Computed values

1. thermal ALD of Ir on Ir(211) from Ir(acac)(CO)2, then Si2H6, doses: 10 Pa for 2 s then 100 Pa for 10 s, with 5 s purges, acac: acetylacetonate: a mean-field microkinetic model on optB88-vdW//rev-vdW-DF2 (worse than guessing on published processes) (remark: this model missed its lab check; every site acts as a step edge in the model; the precursor already loosens a ligand as it lands; the model has no sink for the precursor's carbon, so any that stays limits growth; no growth of Ir, with solid SiC favoured; that may be false, as this functional puts deposition too far uphill; not yet steady) net Ir GPC at 200 °C 0.066 atoms/nm²
2. thermal IrSi ALD on IrSi(011) (Si termination, b < a < c) with Ir(CH2CHCH2)(CO)3 precursor followed by SiH2I2 co-reactant, doses: 10 Pa for 2 s then 100 Pa for 10 s, with 5 s purges: a mean-field microkinetic model on optB88-vdW//rev-vdW-DF2 (worse than guessing on published processes) (remark: this model missed its lab check; growth from the precursor alone may be false; the model has no sink for the precursor's carbon, so any that stays limits growth; some by-products' volatility is assumed; unlimited, CVD-like growth from an endless supply of gas, with solid C favoured) net Ir GPC at 400 °C 640 atoms/nm², net Si GPC at 400 °C 900 atoms/nm²